Computed values

compound & case & method & remark & result \\
\hline
the reaction O3* → O2* + O* on Ru(10-11) & - & rev-vdW-DF2 & this method missed its lab check; it probably has a faster way to split; no saddle, as the path falls straight to the products; a reactant or product has no intact minimum & peak energy of the proposed reaction pathway with respect to the gaseous reactant -4.23 eV \\
methyl-terminated amorphous SiO$_{2}$ with residual OH (2.8 Si-CH$_{3}$ and 1.4 OH per nm²), a model of SiOCH & reaction CF3COOH → C2HO2F3(CH3)* (in which the surface's Si-C bond parts, with what it took from the surface in brackets), 1.45 nm² surface unit cell, gas-phase pressure of 10 Pa & transition-state theory on rev-vdW-DF2//r²SCAN+rVV10 & this method missed its lab check on sticking probabilities; one patch of a glass that a learned potential made; the slab may have a lower form; with estimated vibrations & base-10 logarithm of the per-site net rate in s⁻¹ at 150 °C, assuming no competing reactions -25.3; base-10 logarithm of the per-site net rate in s⁻¹ at 250 °C, assuming no competing reactions -20.7; base-10 logarithm of the per-site net rate in s⁻¹ at 350 °C, assuming no competing reactions -17.6; base-10 logarithm of the per-site net rate in s⁻¹ at 450 °C, assuming no competing reactions -15.3 \\
initially bare monoclinic HfO2(-111), after replacing 6.9 O per nm² by 2 Cl each & 1.31 nm² cell & r²SCAN+rVV10 & a rebuilt layer, which a real surface needn't reach & modification-induced vacuum level shift, measured against the potential deep inside the slab 2.03 eV \\
initially bare Cu(111), after adsorbing 1.5 O per nm² & removal of one surface atom as Cu(g), 0.66 nm² cell & RPBE//r²SCAN+rVV10 & not checked against measurements; an upper bound & E$_{removal}$ (easiest site found, any ligands from the surface) 4.08 eV \\
pristine Pt(111) & reaction MoCl5 → MoCl4* + Cl* at a full inhibitor layer of acetylacetone (enol) (bound by Hacac → C5H7O2* + ½ H2; 2.4 per nm²), 1.67 nm² supercell & r²SCAN+rVV10 & a surface atom is drawn up, over an unknown barrier; an unconfirmed saddle; the inhibitors move aside, over an unknown barrier & q$_{Bader}$ of the reacting Mo atom at the transition state 1.81 e; q$_{Bader}$ of the reacting Cl atom at the transition state -0.50 e \\
hcp Ru(0001) / C40 TaSi2(0001) junction & listed bottom to top, 3:1 surface-cell match, strain ≤ 1%, close-packed rows parallel & PBEsol with spin–orbit coupling + Landauer transport & the same calculation in r2SCAN missed its lab check on sharp joins of pure metals; an idealized interface & specific resistance 3.20 fΩ m²; mean electron reflection probability for incidence from the lower Ru 87.7 %; mean interface reflection probability for electrons from the upper TaSi$_{2}$ 41.4 %; ballistic Landauer conductance per unit area 0.2017 ×10¹⁵ S/m² \\
AlN with 8.33% cation-site Sc doping in the layered-hexagonal (h-BN-type) phase, layers held planar & in-plane cell vectors of the wurtzite phase's (0001) plane scaled by -2% biaxial strain, one special quasi-random Al$_{44}$Sc$_{4}$N$_{48}$ cell & r²SCAN+rVV10 & - & cell volume normalised by the number of cation sites 18.60 Å3; c/a 1.471; average in-plane stress (positive = tensile, negative = compressive) -49.5 GPa \\
Tb-substituted polar orthorhombic Hf$_{0.5}$Zr$_{0.5}$O$_{2}$ with Tb on 12.5% of cation sites and 3.12% of the O sites vacant to compensate it & 0 GPa, Hf$_{14}$Zr$_{14}$Tb$_{4}$O$_{62}$ quasirandom supercell, single configuration, single domain, 1-axis on the long axis, 3-axis on the polarization vector as defined from cubic fluorite & r²SCAN+rVV10 & - & C33 at fixed internal atomic coordinates 421 GPa \\
low-density amorphous InGaZnO$_{4}$ (4.75 g/cm³) & O atom (bonded to 1 In, 1 Ga and 2 Zn at 1.91 to 2.17 Å), pristine, quenched model 4 & r²SCAN & such values missed their lab check; a learned potential made the glass & NQCC C_Q for ¹⁷O 3.30 MHz; η$_{Q}$ 0.45 \\
(114)[1-10] symmetric tilt grain boundary in θ-CuAl2 & - & LAK + Landauer transport & the same calculation in r2SCAN missed its lab check on pure metals' clean boundaries; may include another fault beside the boundary & specific resistance 1.09 fΩ m²; mean electron reflection probability 53.3 %; ballistic Landauer conductance per unit area 0.4878 ×10¹⁵ S/m² \\
loss of hydrogen to the surface, cyclo[CH$_{2}$CH$_{2}$CH$_{2}$CHCH]* → cyclo[CH$_{2}$CH$_{2}$CHCHCH]* + H*, on Si-terminated C54-TiSi$_{2}$(111) & - & harmonic transition-state theory on optB88-vdW//rev-vdW-DF2 & the same calculation in rev-vdW-DF2 missed its lab check on barriers & 200 °C forward rate constant, log10(k/s⁻¹) 3.7; 300 °C forward rate constant, log10(k/s⁻¹) 5.4; 400 °C forward rate constant, log10(k/s⁻¹) 6.7; log10 k$_{b}$ (s⁻¹ per site, unit coverages) at 300 °C 6.9; log10 of the reaction probability per incident gas molecule at 300 °C -6.3 \\
gas-phase dissociative ionization e⁻ + GeH3(tBu) → GeH3 + tBu⁺ + 2 e⁻ & - & ωB97M-V//ωB97X-D3(BJ) & not checked against measurements & thermochemical threshold at 0 K 9.55 eV \\
O in place of one N atom 2.4 Å below the N-terminated ε-TaN(10-11) surface & - & r²SCAN+rVV10 on rescaled rev-vdW-DF2 geometries & the same calculation in rev-vdW-DF2 missed its lab check on pure metals; metastable, as the impurity lies lower away from the site & substitution energy (O taken from gaseous H2O minus H2, N returned to gaseous NH3 minus 3/2 H2) 0.40 eV; energy change on moving the impurity to this site from an equivalent site 4.8 Å below the surface -0.02 eV \\
the gas-phase ligand exchange MoO2Br2 + AlH3 → MoH(O)2Br + AlH2Br & - & PW6B95-D3(BJ)//ωB97X-D3(BJ) & not checked against measurements & enthalpy of reaction at 298 K -25.0 kJ mol⁻¹ \\
amorphous Zr2Al2O7 & reaction Al-O + NH3 → Al-NH2 + H-O of one molecule with one Al-O bond, at one 1.78 Å bond picked as typical, with the attacked Al bonded to 5 O, and the leaving O to 2 Al and 1 Zr at angles of 95° and 136° to the bond & PBE0-D3(BJ) on r²SCAN+rVV10 geometries & the same calculation in r2SCAN+rVV10 missed its lab check on reaction energies; a learned potential made the glass; other bonds change too; the search is unsure in glasses with a metal; the attacked bond doesn't fully break; includes a lasting rearrangement of the glass & E(product) − E(empty glass) − E(free molecule) 1.11 eV \\
bcc W(110) / 7 atomic planes of N-terminated rock-salt TiN(111) / fcc Cu(111) junction & stacking sequence from the bottom, 10:9:12 surface-cell match, coherency strain at most 2.2%, relative azimuthal rotation of close-packed rows between neighbours 0° then 29° & r²SCAN & an idealized interface & spacing between the last plane of the lower W and the terminal TiN plane 1.32 angstrom; closest W-N approach between the lower W and the TiN 2.11 angstrom; closest W-Ti approach between the lower W and the TiN 2.72 angstrom \\